First-principles data

We ran optB88-vdW//rev-vdW-DF2 on CH₂CHCH₂-precovered Ir(111) (2.9 CH₂CHCH₂ per nm²) with adsorbed OH (supercell area of 1.03 nm²) (remark: the same calculation in rev-vdW-DF2 missed its lab check on clean surfaces) and found that its formation energy (against H2O(g) and H2(g)) is 0.08 eV and its change in adsorption energy from the clean surface (positive if weaker) is -0.10 eV.